DFT results

## Mn2Pd6Ag (space group C2/m), (100) surface, 12.3 Å film
GGA-PBEsol results
remark: not the ground state
net magnetization: 1.05 μB/atom